First-principles data

Within DFT-r2SCAN, YScN2 (space group C2/m, no. 12) (remark: doubtful: it includes the strain energy of another functional's geometry) is found to have an energy of formation of -2.06 eV/atom.